Computed values

Crystal & Symmetry & Method & Result \\
\hline
Au5 Sc6 Sn1 & Immm, #71 & r2SCAN & formation energy per atom -0.81 eV per atom \\
Au1 Bi1 La1 & P6$_3$/mmc, #194 & r²SCAN+rVV10 & formation energy per atom -0.95 eV per atom \\
Mo1 Nb1 V2 & Pmma, #51 & r2SCAN & free-carrier plasma energy without interband screening 5.80 eV; unscreened plasma energy (minimum over polarisation directions) 4.16 eV; lowest plasmon energy 10.95 eV; −ε′/ε″ (633 nm) 0.18; total solar absorptance of an opaque surface 33 %; fraction of daylight transmitted by a 10-nm-thick film 16 % \\
F6 K1 Li1 Ru1 & P312, #149 & r2SCAN & K 3p electron count per atom (filled states) 6.0; occupied K 3p band centre relative to the VBM -12.13 eV; Ru 4d electron count per atom (filled states) 5.6; occupied Ru 4d band centre relative to the VBM -4.12 eV; F 2p electron count per atom (filled states) 5.6; occupied F 2p band centre relative to the VBM -4.82 eV \\
As2 C3 Zr5 & R$\bar{3}$m, #166 & r2SCAN & Bader partial charge averaged over Zr sites 1.85 e; Bader partial charge averaged over C sites -2.12 e; Bader partial charge averaged over As sites -1.43 e \\
Hf2 Pd1 Pt9 & P4/mmm, #123 & r2SCAN & mean Hf Bader volume 11.2 Å³; mean Pd Bader volume 14.2 Å³; mean Pt Bader volume 17.0 Å³ \\
PbCoHBP2O9 & P-1 & r²SCAN+U & EFG tensor eigenvalue V$_{zz}$ for H 4.23 ×10²¹ V/m²; (V$_{xx}$ − V$_{yy}$)/V$_{zz}$ at the H site 0.11; H NQCC (absolute value) 0.292 MHz; max. NQR freq. (H) 0.227 MHz; EFG tensor eigenvalue V$_{zz}$ for B 0.47 ×10²¹ V/m²; (V$_{xx}$ − V$_{yy}$)/V$_{zz}$ at the B site 0.68 \\
Ag1 F6 Ni1 Zn1 & C2/c, #15 & HSE06 & calculated direct band gap 2.19 eV \\
As4 Ba8 F2 O1 & I4/mmm, #139 & r²SCAN+rVV10 & EFG tensor eigenvalue V$_{zz}$ for O 6.15 ×10²¹ V/m²; (V$_{xx}$ − V$_{yy}$)/V$_{zz}$ at the O site 0.00; O NQCC (absolute value) 3.81 MHz; max. NQR freq. (O) 1.14 MHz; EFG tensor eigenvalue V$_{zz}$ for F -2.24 ×10²¹ V/m²; (V$_{xx}$ − V$_{yy}$)/V$_{zz}$ at the F site 0.00 \\
LaMnCuGe2 & I-4m2 & r2SCAN & magnetic moment per atom 0.80 μ_B/atom \\
Al4 Rh2 Sc5 & Pbam, #55 & r2SCAN & Im ε$_{inter}$ at ħω = 3 eV 13; Im ε$_{inter}$ at ħω = 5 eV 9.4 \\
Al8 Sc3 Zr1 & P3m1, #156 & r2SCAN & d$_{NN}$(Al–Al) 2.59 angstrom; distance between the nearest zirconium and aluminum atoms 3.09 angstrom; distance between the nearest scandium and aluminum atoms 3.10 angstrom \\
Ca3Zn4Sn4 & Immm & r2SCAN & average interband ε₂ between 800 and 2500 nm 22 \\
La3RhAl3Si2 & P-62m & r2SCAN & formation energy per atom -0.77 eV per atom \\
Hf1 Ir1 Rh1 Y1 & F$\bar{4}$3m, #216 & r2SCAN & L* 71; CIELAB a* 8; yellowness (b*) 12; CIELAB chroma C* 14 \\
C$_{11}$H$_{12}$O$_5$ & P$\bar{1}$, #2 & r²SCAN+rVV10 & distance between the nearest carbon and hydrogen atoms 1.09 angstrom; distance between the nearest carbon and oxygen atoms 1.20 angstrom; d$_{NN}$(C–C) 1.50 angstrom \\
Br6 Co1 Cu4 F1 & Cm, #8 & r²SCAN+U & EFG tensor eigenvalue V$_{zz}$ for Co 7.82 ×10²¹ V/m²; (V$_{xx}$ − V$_{yy}$)/V$_{zz}$ at the Co site 0.07; Co NQCC (absolute value) 79.5 MHz; max. NQR freq. (Co) 17.0 MHz; EFG tensor eigenvalue V$_{zz}$ for F -0.82 ×10²¹ V/m²; (V$_{xx}$ − V$_{yy}$)/V$_{zz}$ at the F site 0.12 \\
F6 Fe1 La1 & Fm$\bar{3}$m, #225 & r²SCAN+U & density ρ 3.29 g cm⁻³ \\
hexagonal Li2O2 & P63/mmc & r2SCAN & electron DOS effective mass 1.4 m_e; effective DOS N$_c$ (T = 300 K) 4e+19 cm⁻³; energy offset of the second conduction band from the first 2.23 eV; m$_h$ 3.8 m_e; hole DOS mass m$_{dh}$ 10 m_e; 300 K effective density of valence-band states N$_V$ 8.2e+20 cm⁻³ \\
La4Ni3Ga & Pmm2 & r2SCAN & shear modulus G 10.3 GPa; modulus of elasticity 28.8 GPa; Poisson's ratio (μ) 0.40; density ρ 6.87 g cm⁻³; incompressibility K 48.2 GPa; universal elastic anisotropy (A$_U$) 4.1 \\
Cu2 O1 Sc6 & P2$_1$/c, #14 & r2SCAN & ω$_p$ 0.41 eV; Fermi-surface rms average of v$_F$ 1.27 ×10⁵ m/s; λ × ρ$_0$ 410 ×10⁻¹⁶ Ω m²; ω$_p$,min 0.37 eV; ω$_p$,max 0.45 eV; ρλ product along the best axis 359 ×10⁻¹⁶ Ω m² \\
CaGe(SO4)3 & R3c & r²SCAN + SOC & magnitude of the valence-band spin splitting 0.00 meV; spin-splitting energy ΔE (CB) 0.00 meV \\
Ba2 Br8 Pu1 Rb1 & Pmmm, #47 & r²SCAN+rVV10 & electron DOS effective mass 8.5 m_e; effective DOS N$_c$ (T = 300 K) 6.3e+20 cm⁻³; CB1–CB2 separation within the CBM spin channel 0.00 eV; spin splitting between the conduction band edges 1.71 eV; m$_h$ 9.4 m_e; hole DOS mass m$_{dh}$ 6.4 m_e \\
Cr1 Mn1 O6 Te1 & C2/c, #15 & r²SCAN+U & magnetic moment per atom 0.78 μ_B/atom \\